We ran r2SCAN with semicore states on an O atom (bonded to 1 In and 3 Zn at 1.90 to 2.34 Å) in amorphous In-Ga-Zn oxide (In:Ga:Zn = 1:1:4) (defect-free, quenched sample 5) (remark: such values missed their lab check; a learned potential made the glass; the sign means little, as η is near 1) and found that its quadrupole coupling C_Q of ¹⁷O is 3.79 MHz.

We ran LAK on r2SCAN geometries on an O atom (bonded to 1 In and 2 Ga; 2.89 Å from the defect) at interstitial H (charge -1; as H on metal; nearest metals Ga at 1.6 Å, Zn at 1.8 Å, Ga at 2.8 Å, Ga at 2.9 Å and Ga at 3.0 Å) in amorphous multicomponent oxide with In, Ga and Zn cations in a mole ratio of 1:4:1 (remark: such values missed their lab check; a learned potential made the glass; usually not the lowest form at this charge) and found that its quadrupole coupling C_Q of ¹⁷O is 5.33 MHz.

When an O atom (neighbours Ga at 1.85 Å (which has 4 O), Zn at 1.92 Å (3 O), In at 2.05 Å (5 O), Zn at 2.49 Å (6 O); 2.87 Å from the defect) at an O vacancy holding one H (charge +1; as H on metal; the missing O was bonded to 1 In and 2 Zn; nearest metals Zn at 1.9 Å, Zn at 2.0 Å, In at 2.1 Å, In at 3.3 Å and Ga at 3.4 Å) in amorphous multicomponent oxide with In, Ga and Zn cations in a mole ratio of 3:1:2 is calculated with LAK on r2SCAN geometries (remark: such values missed their lab check; a learned potential made the glass), the quadrupole coupling C_Q of ¹⁷O is 3.90 MHz and the field-gradient asymmetry η is 0.69.

We ran r2SCAN with semicore states on an O atom (bonded to 2 In and 2 Zn at 1.95 to 2.47 Å) in amorphous oxide of In and Zn in the atomic ratio 1:1 (defect-free, melt-quenched sample 5) (remark: such values missed their lab check; a learned potential made the glass) and found that its quadrupole coupling C_Q of ¹⁷O is 4.54 MHz.

We ran LAK on r2SCAN geometries on an O atom (bonded to 3 In and 1 Ga; to 3 In without the defect; 3.44 Å from the defect) at an O vacancy (charge 0; the missing O was bonded to 2 In and 2 Ga; nearest metals In at 1.7 Å, Ga at 1.7 Å, In at 2.1 Å, Ga at 2.9 Å and Ga at 3.6 Å) in amorphous In-Ga oxide (In:Ga = 2:1) (remark: such values missed their lab check; a learned potential made the glass; includes a lasting rearrangement of the glass) and found that its quadrupole coupling C_Q of ¹⁷O is 3.51 MHz.

When an O atom (bonded to 2 In and 1 Ga; 2.77 Å from the defect) at an O vacancy holding two H (charge 0; as two H on metals; the missing O was bonded to 3 Ga; nearest metals Ga at 2.0 Å, Ga at 2.1 Å, Ga at 2.5 Å, Ga at 3.4 Å and In at 3.5 Å) in amorphous oxide of In and Ga in the atomic ratio 1:5 is calculated with LAK on r2SCAN geometries (remark: such values missed their lab check; a learned potential made the glass; the sign means little, as η is near 1), the quadrupole coupling C_Q of ¹⁷O is 4.66 MHz.

We ran LAK on r2SCAN geometries on an O atom (bonded to 1 In and 3 Ga; 3.38 Å from the defect) at an O vacancy holding two H (charge 0; as two H on metals; the missing O was bonded to 3 In and 1 Ga; nearest metals In at 1.9 Å, In at 2.1 Å, Ga at 2.4 Å, In at 2.5 Å and In at 3.9 Å) in amorphous oxide of In and Ga in the atomic ratio 1:1 (remark: such values missed their lab check; a learned potential made the glass) and found that its quadrupole coupling C_Q of ¹⁷O is 3.29 MHz.

When an O atom (bonded to 1 In and 2 Ga; 2.32 Å from the defect) at an O vacancy with one H 3.6 Å away (charge -1; as H on metal; the missing O was bonded to 1 In and 2 Ga; the metals nearest to the vacant site are In at 1.5 Å, Ga at 1.7 Å, In at 2.5 Å, Ga at 3.0 Å and Ga at 3.3 Å) in amorphous In-Ga oxide (In:Ga = 1:2) is calculated with DFT-r2SCAN (remark: such values missed their lab check; a learned potential made the glass; metals trap two of the electrons, and in HSE06 such forms are almost never as stable as charge +1), the quadrupole coupling C_Q of ¹⁷O is 3.77 MHz and the field-gradient asymmetry η is 0.55.

We ran DFT-r2SCAN on an O atom (bonded to 1 In, 1 Ga and 2 Zn; 2.72 Å from the defect) at interstitial H (charge -1; as H on metal; nearest metals Zn at 1.7 Å, Ga at 2.0 Å, Zn at 2.0 Å, Ga at 3.1 Å and Zn at 3.2 Å) in amorphous multicomponent oxide with In, Ga and Zn cations in a mole ratio of 2:1:2 (remark: such values missed their lab check; a learned potential made the glass; usually not the lowest form at this charge) and found that its quadrupole coupling C_Q of ¹⁷O is -2.70 MHz and its field-gradient asymmetry η is 0.24.

When an O atom (bonded to 2 In and 1 Ga; 2.43 Å from the defect) at interstitial H (charge -1; as H on metal; nearest metals In at 1.8 Å, Ga at 1.9 Å, In at 2.5 Å, Zn at 2.6 Å and In at 3.2 Å) in amorphous multicomponent oxide with In, Ga and Zn cations in a mole ratio of 2:3:1 is calculated with LAK on r2SCAN geometries (remark: such values missed their lab check; a learned potential made the glass; usually not the lowest form at this charge), the quadrupole coupling C_Q of ¹⁷O is 4.49 MHz.

When an O atom (bonded to 3 Ga; 2.89 Å from the defect) at an O vacancy (charge +2; the missing O was bonded to 3 Ga; nearest metals Ga at 1.9 Å, Ga at 2.4 Å, Ga at 2.7 Å, Ga at 3.0 Å and Ga at 3.2 Å) in a-Ga2O3 is calculated with LAK on r2SCAN geometries (remark: such values missed their lab check; a learned potential made the glass), the quadrupole coupling C_Q of ¹⁷O is 5.91 MHz.

We ran LAK on r2SCAN geometries on an O atom (bonded to 1 In and 3 Zn; 3.34 Å from the defect) at an O vacancy holding two H (charge 0; as two H on metals; the missing O was bonded to 4 Zn; nearest metals Zn at 1.7 Å, Zn at 2.0 Å, Zn at 2.5 Å, Zn at 3.1 Å and Zn at 3.4 Å) in amorphous oxide of In and Zn in the atomic ratio 1:3 (remark: such values missed their lab check; a learned potential made the glass; includes a lasting rearrangement of the glass) and found that its quadrupole coupling C_Q of ¹⁷O is 3.04 MHz.